Relaxed structures from a DFT study of interstitial Ni at the Ga core of the perfect 60° dislocation in GaAs (F-43m)

They can include metastable forms and reference structures, such as a clean host or a free molecule. Learned potentials proposed many of the starting structures, and made any amorphous part.

The defect in the dipole's cell (As288Ga288Ni, charge +2), relaxed in r2SCAN:
577
Lattice="18.9511 -19.7375 -0.8986 22.6495 19.7375 0.508 0 0 16.0337" pbc="T T T"
As 24.762 -0.438 -0.228
As 22.983 -3.709 0.001
Ga 18.323 -2.874 -0.014
Ga 25.285 -2.869 0.001
Ni 31.485 -0.903 -0.047
Ga 23.172 -6.171 0.132
As 16.083 -3.75 0.077
As 30.268 -3.152 0.11
As 20.658 -16.856 0.211
Ga 23.037 -16.016 0.205
As 23.2 -13.547 0.235
Ga 25.565 -12.745 0.248
As 25.619 -10.249 0.225
Ga 20.929 -9.448 0.218
As 20.865 -6.989 0.156
As 27.98 -6.854 0.193
Ga 16.262 -6.193 0.217
Ga 30.334 -5.872 0.246
Ga 16.161 -16.011 0.266
As 16.29 -13.565 0.329
Ga 18.593 -12.732 0.264
As 18.625 -10.278 0.265
Ga 27.969 -9.395 0.263
Ga 14.065 -9.486 0.386
As 14.006 -7.063 0.387
Ga 11.64 -3.015 0.405
As 11.134 -0.642 0.379
As 11.781 -10.298 0.516
Ga 33.07 -2.695 0.501
Ga 9.474 -6.373 0.62
As 7.162 -7.061 0.728
As 9.468 -3.99 0.748
As 40.446 -0.432 0.665
Ga 36.13 0.495 0.65
As 33.782 -0.324 0.829
As 36.505 2.911 0.845
Ga 5.177 -2.856 0.879
Ga 1.215 0.443 1.048
Ga 32.096 3.958 1.043
Ga 34.437 7.033 0.968
As 5.715 -0.439 1.074
Ga 8.136 0.34 1.066
As 8.824 2.752 1.137
As 32.122 6.345 1.073
As 29.892 3.033 1.18
As 11.315 6.017 1.248
Ga 27.574 7.041 1.248
Ga 29.815 10.267 1.168
Ga 11.355 3.464 1.265
Ga 13.649 6.939 1.325
As 13.657 9.465 1.271
As 27.528 9.468 1.263
Ga 16.006 10.276 1.349
Ga 25.337 13.582 1.343
Ga 25.45 3.738 1.425
As 18.402 6.156 1.411
As 25.311 6.183 1.364
Ga 20.71 6.982 1.41
As 20.67 9.444 1.379
Ga 22.975 10.278 1.356
As 23.032 12.737 1.383
As 16.071 12.764 1.354
Ga 18.431 13.558 1.396
As 25.513 16.036 1.423
As 14.437 -0.534 1.543
As 16.246 2.843 1.464
As 23.207 2.861 1.518
Ga 18.551 3.69 1.498
As 18.637 16.024 1.461
Ga 21.011 16.867 1.466
Ga 30.397 0.651 1.553
Ga 16.667 0.395 1.667
Ga 23.6 0.42 1.747
As 21.341 -0.436 1.754
As 28.211 -0.315 1.797
As 19.499 -3.712 2.015
Ga 21.778 -2.877 1.978
As 26.562 -3.651 2.05
Ga 14.922 -2.919 2.061
Ga 28.87 -2.701 2.089
Ga 19.551 -16.019 2.223
Ga 22.047 -12.728 2.239
As 22.095 -10.262 2.225
Ga 24.425 -9.444 2.219
As 17.413 -7.012 2.223
As 24.384 -6.97 2.151
Ga 19.693 -6.168 2.152
Ga 26.709 -6.121 2.175
As 17.217 -16.878 2.262
As 19.718 -13.56 2.263
Ga 15.179 -12.734 2.347
As 29.119 -10.293 2.286
Ga 17.482 -9.46 2.274
As 31.474 -6.834 2.289
As 15.197 -10.298 2.376
Ga 12.868 -6.266 2.407
As 12.739 -3.854 2.392
Ga 10.637 -9.528 2.542
Ga 33.86 -6.118 2.453
As 34.046 -3.637 2.536
As 10.611 -7.129 2.599
Ga 36.474 -2.858 2.573
As 37.015 -0.428 2.699
Ga 39.388 0.424 2.689
Ga 32.557 0.693 2.72
Ga 6.077 -6.214 2.755
Ga 8.461 -3.091 2.791
As 6.162 -3.782 2.86
Ga 35.444 3.776 2.869
As 35.536 6.2 2.949
As 2.284 -0.417 3.048
As 33.152 3.057 2.991
As 9.046 -0.723 3.092
Ga 4.659 0.44 3.076
As 5.212 2.869 3.107
Ga 7.657 3.632 3.135
Ga 30.989 7.104 3.101
Ga 28.776 3.85 3.192
As 7.764 6.126 3.159
As 28.722 6.268 3.238
Ga 10.141 6.909 3.229
As 30.963 9.505 3.153
Ga 12.483 10.353 3.244
As 12.664 2.716 3.308
Ga 26.4 10.29 3.282
As 26.431 12.729 3.331
Ga 13.141 0.248 3.426
Ga 14.983 3.648 3.425
As 14.876 6.135 3.354
As 21.88 6.16 3.421
Ga 17.205 6.971 3.401
Ga 24.162 7.002 3.372
As 17.181 9.449 3.363
As 24.114 9.453 3.354
Ga 19.511 10.264 3.383
As 19.578 12.731 3.399
Ga 21.907 13.564 3.395
Ga 24.444 16.886 3.443
As 19.76 2.862 3.528
As 26.582 2.932 3.454
Ga 22.039 3.704 3.506
As 22.109 16.024 3.462
As 17.883 -0.438 3.719
Ga 20.147 0.414 3.718
Ga 27.033 0.532 3.745
As 24.814 -0.42 3.787
As 22.997 -3.7 4.012
Ga 18.323 -2.872 3.996
Ga 25.302 -2.857 4.015
Ga 23.179 -6.164 4.14
As 16.084 -3.749 4.086
As 20.656 -16.858 4.221
Ga 23.034 -16.02 4.215
As 23.195 -13.552 4.243
As 25.609 -10.264 4.234
Ga 20.929 -9.448 4.226
As 20.87 -6.986 4.164
As 27.955 -6.904 4.202
Ga 16.263 -6.191 4.226
As 30.314 -3.409 4.156
Ga 16.123 -16.035 4.272
As 16.278 -13.581 4.337
Ga 25.559 -12.755 4.257
Ga 18.583 -12.739 4.272
As 18.624 -10.282 4.274
Ga 27.954 -9.422 4.273
Ga 30.292 -5.959 4.268
Ga 14.068 -9.483 4.394
As 14.007 -7.06 4.395
Ga 11.641 -3.013 4.413
As 11.134 -0.64 4.388
As 11.784 -10.294 4.524
Ga 32.853 -2.724 4.503
Ga 9.475 -6.371 4.629
As 7.163 -7.057 4.737
As 40.455 -0.438 4.681
As 33.472 -0.307 4.733
Ga 35.894 0.448 4.689
As 9.469 -3.988 4.756
As 36.459 2.865 4.849
Ga 5.177 -2.858 4.888
Ga 32.138 3.957 5.03
Ga 34.443 7.038 4.973
As 5.715 -0.441 5.082
Ga 8.136 0.339 5.074
Ga 1.218 0.442 5.059
As 8.823 2.752 5.145
As 32.132 6.346 5.079
As 29.903 3.107 5.196
Ga 29.816 10.272 5.179
Ga 11.354 3.465 5.273
As 11.314 6.017 5.255
Ga 13.647 6.942 5.33
Ga 27.57 7.057 5.256
As 13.653 9.469 5.273
As 27.527 9.479 5.273
As 18.403 6.157 5.421
As 25.311 6.192 5.378
Ga 20.712 6.982 5.42
As 20.671 9.445 5.389
Ga 16.002 10.278 5.356
Ga 22.977 10.278 5.365
As 23.033 12.736 5.392
As 16.068 12.766 5.362
Ga 18.429 13.56 5.404
Ga 25.34 13.575 5.354
As 25.513 16.031 5.434
As 16.247 2.844 5.473
As 23.205 2.862 5.529
Ga 18.553 3.692 5.507
Ga 25.441 3.751 5.451
As 18.638 16.025 5.472
Ga 21.01 16.863 5.477
As 14.436 -0.533 5.551
Ga 16.666 0.396 5.676
Ga 23.611 0.422 5.746
As 21.35 -0.434 5.76
As 28.263 -0.349 5.788
As 19.503 -3.71 6.023
Ga 21.783 -2.875 5.986
As 26.594 -3.647 6.057
Ga 14.921 -2.918 6.069
Ga 28.943 -2.761 6.107
Ga 30.261 0.898 6.097
Ga 19.54 -16.022 6.228
Ga 22.043 -12.73 6.246
As 22.093 -10.263 6.233
Ga 24.424 -9.445 6.227
As 17.416 -7.01 6.231
As 24.385 -6.969 6.161
Ga 19.695 -6.166 6.159
Ga 26.712 -6.126 6.183
As 17.202 -16.883 6.265
As 19.712 -13.563 6.271
As 29.117 -10.305 6.296
Ga 17.484 -9.459 6.282
As 31.471 -6.871 6.302
Ga 15.181 -12.731 6.355
As 15.199 -10.296 6.384
Ga 12.869 -6.265 6.415
As 12.739 -3.853 6.4
Ga 33.85 -6.117 6.457
As 34.011 -3.633 6.506
Ga 10.639 -9.526 6.55
As 10.612 -7.127 6.608
Ga 36.448 -2.861 6.572
As 36.971 -0.43 6.678
Ga 39.355 0.42 6.677
Ga 6.078 -6.216 6.766
Ga 8.462 -3.091 6.8
Ga 32.565 0.717 6.804
As 6.164 -3.784 6.868
Ga 35.461 3.785 6.873
As 33.174 3.073 7.002
As 35.541 6.207 6.957
As 9.047 -0.724 7.1
As 2.285 -0.418 7.058
Ga 4.659 0.438 7.086
As 5.21 2.866 7.116
Ga 7.656 3.629 7.144
Ga 30.999 7.105 7.108
Ga 28.764 3.904 7.211
As 7.762 6.121 7.167
Ga 10.139 6.903 7.239
As 30.966 9.506 7.162
As 12.663 2.716 7.316
As 28.718 6.306 7.255
Ga 12.484 10.336 7.26
Ga 26.405 10.279 7.302
As 26.434 12.721 7.344
Ga 13.141 0.248 7.434
Ga 14.982 3.649 7.431
As 14.873 6.136 7.36
As 21.883 6.16 7.432
Ga 17.203 6.972 7.409
Ga 24.163 7.008 7.386
As 17.178 9.45 7.37
As 24.115 9.455 7.365
Ga 19.508 10.265 7.391
As 19.575 12.732 7.407
Ga 21.905 13.562 7.405
As 19.761 2.862 7.538
As 26.597 2.915 7.456
Ga 22.041 3.703 7.519
As 22.108 16.022 7.474
Ga 24.443 16.885 7.451
As 17.885 -0.437 7.726
Ga 20.149 0.415 7.722
Ga 27.039 0.496 7.744
As 24.812 -0.428 7.79
As 23.003 -3.701 8.017
Ga 18.321 -2.872 8.001
Ga 25.313 -2.864 8.018
Ga 23.177 -6.166 8.148
As 16.082 -3.749 8.093
As 20.649 -16.86 8.225
Ga 23.029 -16.021 8.221
As 25.607 -10.266 8.242
Ga 20.928 -9.449 8.235
As 20.869 -6.987 8.172
As 27.954 -6.909 8.213
Ga 16.263 -6.191 8.233
As 30.329 -3.424 8.19
Ga 16.126 -16.036 8.282
As 16.278 -13.582 8.346
As 23.192 -13.554 8.251
Ga 25.556 -12.757 8.265
Ga 18.582 -12.74 8.281
As 18.623 -10.283 8.282
Ga 27.953 -9.428 8.28
Ga 30.296 -5.979 8.277
Ga 14.068 -9.484 8.401
As 14.007 -7.061 8.403
Ga 11.64 -3.015 8.422
As 11.134 -0.641 8.396
As 11.784 -10.295 8.533
Ga 32.874 -2.745 8.507
Ga 9.474 -6.373 8.638
As 7.163 -7.062 8.748
As 40.43 -0.435 8.676
Ga 35.923 0.44 8.698
As 9.468 -3.99 8.766
As 33.524 -0.33 8.752
Ga 5.18 -2.858 8.896
As 36.466 2.863 8.856
Ga 32.14 3.958 9.034
Ga 34.443 7.037 8.981
As 5.72 -0.442 9.089
Ga 8.139 0.338 9.083
Ga 1.204 0.441 9.062
As 32.132 6.346 9.091
As 8.825 2.75 9.153
As 29.905 3.1 9.197
Ga 29.817 10.265 9.191
Ga 11.354 3.463 9.282
As 11.314 6.013 9.264
Ga 13.648 6.936 9.342
Ga 27.581 7.031 9.298
As 13.654 9.458 9.287
As 27.532 9.461 9.298
As 18.401 6.156 9.427
As 25.314 6.185 9.388
Ga 20.709 6.982 9.427
As 20.669 9.444 9.396
Ga 15.999 10.278 9.364
Ga 22.975 10.277 9.375
As 23.034 12.735 9.399
As 16.062 12.767 9.368
Ga 18.423 13.559 9.411
Ga 25.339 13.579 9.359
As 25.517 16.033 9.439
As 16.243 2.844 9.481
As 23.216 2.861 9.539
Ga 18.549 3.69 9.514
Ga 25.458 3.744 9.457
As 18.62 16.025 9.473
Ga 20.997 16.864 9.482
As 14.434 -0.534 9.559
Ga 16.664 0.396 9.682
As 21.348 -0.434 9.763
As 28.258 -0.354 9.802
Ga 23.61 0.42 9.751
As 19.499 -3.711 10.027
Ga 21.777 -2.877 9.986
As 26.589 -3.651 10.067
Ga 14.92 -2.919 10.078
Ga 28.938 -2.765 10.123
Ga 30.27 0.882 10.079
Ga 19.543 -16.021 10.237
As 22.093 -10.264 10.242
Ga 24.424 -9.447 10.235
As 17.414 -7.011 10.239
As 24.383 -6.971 10.169
Ga 19.694 -6.168 10.167
Ga 26.71 -6.129 10.191
As 17.205 -16.882 10.275
As 19.713 -13.562 10.279
Ga 22.044 -12.73 10.255
As 29.117 -10.307 10.305
Ga 17.483 -9.459 10.29
As 31.471 -6.874 10.316
Ga 15.182 -12.731 10.362
As 15.198 -10.297 10.392
Ga 12.867 -6.269 10.424
As 12.738 -3.856 10.409
Ga 33.85 -6.118 10.468
As 34.005 -3.633 10.531
Ga 10.636 -9.532 10.559
As 10.61 -7.132 10.617
Ga 36.446 -2.866 10.585
As 36.981 -0.434 10.693
Ga 39.365 0.421 10.691
Ga 6.077 -6.214 10.774
Ga 8.462 -3.091 10.81
Ga 32.572 0.725 10.779
As 6.163 -3.782 10.878
Ga 35.466 3.787 10.876
As 33.18 3.072 11.005
As 35.54 6.207 10.965
As 9.046 -0.724 11.11
As 2.289 -0.418 11.054
Ga 4.661 0.439 11.088
As 5.211 2.867 11.121
Ga 30.997 7.092 11.123
Ga 7.656 3.629 11.151
As 7.762 6.12 11.175
Ga 10.139 6.902 11.247
As 30.964 9.495 11.174
As 12.663 2.715 11.326
Ga 28.825 3.801 11.294
As 28.74 6.233 11.29
Ga 12.484 10.333 11.27
Ga 26.398 10.292 11.305
Ga 13.141 0.247 11.444
Ga 14.981 3.648 11.442
As 14.873 6.135 11.372
As 21.878 6.159 11.438
Ga 17.203 6.97 11.417
Ga 24.16 7 11.394
As 17.179 9.447 11.376
As 24.113 9.451 11.373
Ga 19.509 10.263 11.398
As 19.577 12.729 11.41
As 26.43 12.73 11.351
Ga 21.906 13.562 11.409
As 19.759 2.861 11.543
As 26.603 2.921 11.473
Ga 22.038 3.702 11.523
As 22.111 16.021 11.471
Ga 24.446 16.886 11.454
As 17.881 -0.439 11.732
Ga 20.145 0.413 11.727
Ga 27.022 0.513 11.746
As 24.803 -0.429 11.793
As 22.983 -3.706 12.018
Ga 18.321 -2.874 12.009
Ga 25.285 -2.868 12.014
As 16.081 -3.752 12.101
As 20.658 -16.857 12.232
Ga 23.035 -16.019 12.228
Ga 20.928 -9.45 12.243
As 20.866 -6.989 12.18
As 27.951 -6.909 12.222
Ga 16.26 -6.195 12.242
Ga 23.174 -6.169 12.156
As 30.3 -3.42 12.211
Ga 16.133 -16.033 12.292
As 23.195 -13.553 12.259
Ga 25.558 -12.756 12.272
Ga 18.585 -12.74 12.29
As 18.623 -10.283 12.291
As 25.607 -10.266 12.251
Ga 27.953 -9.426 12.288
Ga 30.289 -5.969 12.28
As 16.28 -13.58 12.354
Ga 14.061 -9.492 12.41
As 14.004 -7.067 12.411
Ga 11.641 -3.015 12.431
As 11.134 -0.642 12.406
As 11.776 -10.309 12.541
Ga 32.848 -2.747 12.532
Ga 9.474 -6.373 12.646
As 40.467 -0.44 12.67
As 33.503 -0.323 12.744
Ga 35.939 0.455 12.705
As 7.162 -7.06 12.755
As 9.469 -3.99 12.774
Ga 5.176 -2.856 12.904
As 36.467 2.874 12.866
Ga 32.114 3.909 13.039
Ga 34.431 7.019 12.99
As 5.714 -0.439 13.098
Ga 8.136 0.339 13.092
Ga 1.227 0.442 13.063
As 32.12 6.306 13.103
As 8.823 2.752 13.162
Ga 29.814 10.269 13.196
As 29.97 2.859 13.283
Ga 11.354 3.464 13.291
As 11.314 6.017 13.274
Ga 27.57 7.049 13.281
As 13.654 9.467 13.301
As 27.526 9.474 13.292
As 18.401 6.156 13.436
As 25.312 6.179 13.393
Ga 13.647 6.941 13.353
Ga 20.709 6.981 13.436
As 20.669 9.444 13.404
Ga 16.004 10.274 13.371
Ga 22.974 10.279 13.382
As 23.031 12.737 13.407
As 16.073 12.76 13.37
Ga 18.433 13.553 13.416
Ga 25.336 13.582 13.369
As 25.512 16.036 13.448
As 16.245 2.842 13.489
As 23.204 2.86 13.543
Ga 18.55 3.69 13.522
Ga 25.448 3.733 13.475
As 18.645 16.018 13.469
Ga 21.017 16.861 13.483
As 14.436 -0.535 13.568
Ga 16.667 0.394 13.692
As 21.339 -0.438 13.769
As 28.19 -0.351 13.796
Ga 23.597 0.419 13.754
As 19.497 -3.713 14.037
Ga 21.776 -2.879 13.998
As 26.532 -3.663 14.058
Ga 14.921 -2.92 14.086
Ga 28.838 -2.743 14.1
Ga 19.553 -16.019 14.243
Ga 24.423 -9.448 14.244
As 17.413 -7.012 14.247
As 24.377 -6.976 14.178
Ga 19.692 -6.169 14.175
Ga 26.701 -6.13 14.198
As 17.22 -16.877 14.281
As 19.718 -13.56 14.288
Ga 22.047 -12.729 14.263
As 22.093 -10.265 14.251
As 29.12 -10.294 14.314
Ga 17.482 -9.459 14.298
As 31.481 -6.839 14.32
Ga 15.184 -12.73 14.371
As 15.197 -10.296 14.401
Ga 12.867 -6.269 14.432
As 12.739 -3.856 14.417
Ga 33.872 -6.127 14.471
As 34.058 -3.648 14.508
Ga 30.26 0.625 14.488
Ga 10.635 -9.533 14.566
As 10.61 -7.133 14.624
Ga 36.489 -2.874 14.581
As 37.051 -0.444 14.66
Ga 39.413 0.424 14.679
Ga 6.076 -6.214 14.781
Ga 8.461 -3.091 14.817
As 6.162 -3.782 14.885
Ga 32.85 0.733 14.868
Ga 35.478 3.793 14.893
As 33.174 3.108 15.039
As 35.54 6.212 14.976
As 9.046 -0.724 15.118
As 2.284 -0.414 15.071
Ga 4.659 0.441 15.101
As 5.212 2.869 15.131
Ga 30.986 7.094 15.121
Ga 7.657 3.632 15.161
Ga 28.806 3.842 15.216
As 7.764 6.126 15.184
As 30.962 9.497 15.176
As 12.664 2.715 15.334
As 28.72 6.259 15.257
Ga 10.141 6.909 15.258
Ga 12.485 10.35 15.285
Ga 26.399 10.289 15.311
Ga 14.983 3.647 15.45
As 14.875 6.134 15.38
As 21.88 6.158 15.446
Ga 17.204 6.971 15.426
Ga 24.161 7.003 15.398
As 17.18 9.448 15.387
As 24.112 9.453 15.379
Ga 19.51 10.264 15.408
As 19.577 12.731 15.423
As 26.43 12.729 15.357
Ga 21.906 13.564 15.42
Ga 13.141 0.247 15.452
As 26.606 2.899 15.472
Ga 22.036 3.701 15.532
As 22.109 16.024 15.486
Ga 24.443 16.889 15.466
As 19.758 2.86 15.553
As 17.885 -0.439 15.743
Ga 20.149 0.413 15.74
Ga 26.983 0.465 15.775
